Computed values

Crystal, Symmetry, Case, Theory, Remark, Result
"Si(100)-(2×1), with one OH and one H on each dimer, and every OH on the same side of the row", -, "O atom (bonded to 2 Si of the surface) of reacted N2O (split into N2 (with no bond to the surface) and O (on Si)), coverage 0.85 per nm²", HSE06 ΔSCF on r2SCAN+rVV10 geometries, not checked against measurements; other products may be lower, O 1s BE shift (reference: O attached to N in N₂O vapor) -5.98 eV
ZnTe (zinc telluride), -, nickel in an interstitial position (Niᵢ), DD-RSH-CAM, the guest may have taken a host atom's site; this charge state isn't settled, "nearest-neighbour Ni–Zn distance, charge state -1 2.46 Å"
a-InGaZnO₄ (cooling rate 3 K/ps), -, "O atom (bonded to 2 In, 1 Ga and 1 Zn at 1.88 to 2.21 Å), quenched structure 8, no defects", r2SCAN with semicore states, "such values missed their lab check; a learned potential made the glass; the sign means little, as η is near 1", NQCC C_Q for ¹⁷O 1.74 MHz
clean TiN(100), -, "etch step *NH + HBr(g) → Br (on 1 Ti) + *NH-H (HBr splitting its H-Br bond; once the site has reacted with 1 HBr), lateral cell area of 1.16 nm²", r2SCAN+rVV10, -, "q_Bader(Ti, reacting atom) at the TS 1.84 e; q_Bader(N, reacting atom) at the TS -1.66 e; q_Bader(Br, reacting atom) at the TS -0.39 e; q_Bader(H, reacting atom) at the TS 0.25 e"
AlN (aluminium nitride), -, "hydrogen in an interstitial position (Hᵢ), charge 0, spin 1/2, about C3v symmetry, nucleus: Al with 4 N at 1.88 to 1.90 Å, 3.69 Å from the atom with the most spin, mean of 3 alike", PBEsol on HSE06 geometries, this charge is never the stable one, ²⁷Al quadrupolar coupling constant 1.79 MHz; Voronoi spin population of the atom 0.004 electrons
near-interface Ge dangling bond with two Si and one Ge back-bonds at SiO₂ on strain-relaxed Si₀.₂₅Ge₀.₇₅(001), -, "1.4 Å into the Si0.25Ge0.75 from interface 1, total charge 0, reaction: Ge• + H2O → Ge-OH + H", HISS, "one path at one site in one model; the released atom ends up bonded, not free; not checked against measurements", forward activation energy 1.69 eV; backward barrier 1.11 eV; energy of the final state relative to the initial state 0.58 eV
Ge (germanium), -, "divacancy (V_{Ge}–V_{Ge}), at the measured lattice, charge -3, spin 1/2, about C1 symmetry, nucleus: Ge with 3 Ge at 2.49 to 2.52 Å, with the most spin", PBEsol on HSE06 geometries, "probably depends on the cell's size; sensitive to the k-mesh; rough, as it's sensitive to the k-mesh; the isotropic part lacks core polarization", a_iso(⁷³Ge) -96.2 MHz; anisotropic ⁷³Ge hyperfine coupling constant b (A∥ = a + 2b) -2.63 MHz
short-circuited capacitor of tetragonal P4mm PbTiO₃(001) with Ir-terminated IrAl(001) electrodes, -, "16 cation planes thick, ending in TiO2 below and PbO above, CsCl-type IrAl strained to fit the film, abrupt single-domain model, polarized toward the top interface", TASK on r2SCAN+rVV10 geometries, the same calculation in HSE06 missed its lab check; the electrode is strained by up to 8.3%, electron injection barrier at the electrode from which the polarization points away 0.96 eV; Φn (P pointing toward the interface) 0.88 eV; hole injection barrier at the electrode from which the polarization points away 1.59 eV; hole injection barrier at the electrode to which the polarization points 1.68 eV
amorphous HfO2 with 6.7 OH per nm², -, "inhibitor layer of pyrrole (bound by pyrrole + OH* → C4H4N* + H2O), 1.19 nm² cell", optB88-vdW//r2SCAN+rVV10, r2SCAN+rVV10 missed its lab check on layers' densities and losses; one patch of a glass that a learned potential made; the full layer is unfavourable at 200 °C and 100 Pa, "θ_sat, until sites run out or further molecules gain over 0.5 eV less than the first 3.3 molecules per nm²"
beryllium-doped InP (F-43m) with a dopant concentration of 7.3×10²⁰ atoms/cm³ (3.7% of the indium replaced), -, "periodic doping, neutral charge state, lattice vectors held at pristine r2SCAN+rVV10 values, SOC off", HSE06 on r2SCAN geometries, not checked against measurements, number of valence-band holes per acceptor 1; theoretical undoped host band gap 1.401 eV
"OH-terminated a-SiO₂, 4.1 OH/nm²", -, "etch step (*O)2Si(OH)2 + HF(g) → (*O)2SiF(OH) + H2O(g) (HF replacing OH), starting geometry around one Si atom: Si-O bonds of 1.60, 1.63, 1.64 and 1.64 Å, in a cell of 1.45 nm²", ωB97M-V//r2SCAN+rVV10, "not checked against measurements; one patch of a glass that a learned potential made; one site of one small amorphous model; the surface is metastable, as it has a lower form", "E_ads before reaction (negative = bound) -0.54 eV; overall reaction energy, separated reactants to separated products -0.23 eV; lowest reaction energy found among the sites, separated reactants to separated products -0.29 eV; reaction energy to the adsorbed products, referenced to the separated reactants, excluding desorption -0.40 eV; E_des of the gaseous product 0.16 eV"
the aqueous cleavage of the Si-N bond of Si(OH)3-N(SiH3)2 (a cluster model of silicon nitride) by water (helped by NH3), -, "3 further explicit waters, etchant at 1 mol/L, associative path", ωB97M-V/C-PCM//B3LYP-D4, this method missed its lab check; the change with temperature is unreliable; ωB97M-V's Si-N barriers are far below those from measured etch rates, "log10 k (Eyring, per bond, k in s⁻¹, 80 °C, 1 M etchant) -0.8"
clean Mo(110), -, "O atom (in C5H13O2Si; bonded to C and Si, and to 2 Mo of the surface) of reacted Si(nPr)(OMe)3 (split into C5H13O2Si (on Mo) and CH3O (on Mo)), coverage 0.65 × 10¹⁴ cm⁻²", r2SCAN ΔSCF on r2SCAN+rVV10 geometries, not checked against measurements; other products may be lower, "core-level O 1s binding-energy shift (relative to O bonded to C and Si in gaseous Si(nPr)(OMe)3, after adding the adsorbate-free surface's work function) -0.27 eV; initial-state part of the O 1s shift (relative to O bonded to C and Si in gaseous Si(nPr)(OMe)3, after adding the adsorbate-free surface's work function) 2.85 eV; final-state (screening) part of the O 1s shift (relative to O bonded to C and Si in gaseous Si(nPr)(OMe)3, after adding the adsorbate-free surface's work function) -3.12 eV"
gas-phase negative ion formation via e⁻ + GeBr₂ → GeBr⁻ + Br, -, -, ωB97M-V//ωB97X-D3(BJ), not checked against measurements, thermochemical reaction threshold ΔE(0 K) 2.02 eV
pair of neutral Br and Pd atoms in vacuum, -, "lowest-energy state found, with respect to the isolated atoms", scalar-relativistic Hartree-Fock, not checked against measurements, V(r = 1.3 Å) 45.39 eV; V(r = 1.4 Å) 28.90 eV; V(r = 1.5 Å) 18.18 eV; V(r = 1.6 Å) 11.16 eV; V(r = 1.8 Å) 3.408 eV; V(r = 2 Å) -0.233 eV
an isolated pair of neutral As and Hg atoms, -, "lowest electronic state found, relative to the separate atoms", scalar-relativistic Hartree-Fock, not checked against measurements, V(r = 1.4 Å) 38.49 eV; V(r = 1.5 Å) 25.59 eV; V(r = 1.6 Å) 17.20 eV; V(r = 1.8 Å) 8.069 eV; V(r = 2 Å) 3.875 eV; V(r = 2.2 Å) 1.841 eV
loss of F⁻ from C₆F₁₄ on gas-phase electron attachment to leave neutral CF₃CF₂CFCF₂CF₂CF₃, -, parent molecule: perfluorohexane, ωB97M-V//ωB97X-D3(BJ), not checked against measurements, thermochemical reaction threshold ΔE(0 K) 1.49 eV
CHCHCHCHCH* dissociation into CHCHCCHCH* and H* on the Si-terminated C49-TiSi₂(021) surface (a < c < b), -, -, harmonic transition-state theory on RPBE//rev-vdW-DF2, "the barrier may be too low, as DFT didn't follow the whole path", "log10 k_fwd (s⁻¹) at 200 °C 10.4; log10 k_fwd (s⁻¹) at 300 °C 10.9; log10 k_fwd (s⁻¹) at 400 °C 11.2; common logarithm of the rate constant of the back reaction in s⁻¹ per site, at 300 °C and unit coverages 2.3"
amorphous In-Ga-Zn-O (In:Ga:Zn = 2:1:1), -, "O atom (bonded to 2 In, 1 Ga and 1 Zn at 1.89 to 2.37 Å), quenched structure 5, no defects", r2SCAN with semicore states, such values missed their lab check; a learned potential made the glass, NQCC C_Q for ¹⁷O 3.15 MHz
Na₂PdH₂, No. 139, geometry optimized at the r²SCAN level, LAK + Boltzmann transport with a constant relaxation time, the same calculation in r2SCAN missed its lab check on Hall coefficients for a constant mean free path; so anisotropic that a polycrystal's value can lie far from the mean, "ordinary Hall coefficient R0 at 295 K in a weak field parallel to a (negative for electron-like carriers) -210 ×10⁻¹⁰ m³/C; RH (ordinary, B → 0, B ∥ c, T = 295 K, negative if electron-like) -26.6 ×10⁻¹⁰ m³/C; ordinary ⟨RH⟩ (295 K, B → 0, orientation average) -149 ×10⁻¹⁰ m³/C"
gas-phase reaction IrF2 → IrF + F, -, -, CCSD(T)//PBE0-D3(BJ), not checked against measurements; spin-orbit coupling is treated only roughly; the program warned about an electronic state, DH_298 (bond dissociation enthalpy) 523.3 kJ/mol
Ni₅Ga₃, No. 65, "DFT-r2SCAN optimised structure, c0 < a0 < b0", r2SCAN + spin-orbit coupling, -, ⟨vF⟩ 4.35 ×10⁵ m/s
aqueous-phase germanium–oxygen bond cleavage by H₃PO₄ in germanium modeled as the Ge(GeH₃)₃–OH cluster, -, "3 extra explicit H2O, [etchant] = 1 M, direct, adduct-free alternative to the lowest pathway found", LC-ωPBE-D3(BJ)/SMD//B3LYP-D4, "this method missed its lab check; rough, as a constrained structure stands in for a saddle", Gibbs free energy barrier at 25 °C (largest rise from the reactants or any preceding minimum) 59.3 kJ/mol
aqueous-phase Si–H bond breaking induced by OH⁻ in the SiH(GeH₃)F–H cluster representing SiGe, -, "plus 3 explicit H2O, etchant conc. 1 M, proceeding associatively", PBE0-D3(BJ)/SMD//B3LYP-D4, "this method missed its lab check; the change with temperature is unreliable; rough, as its top isn't a saddle", "log10 k (Eyring, per bond, k in s⁻¹, 80 °C, 1 M etchant) 6.0"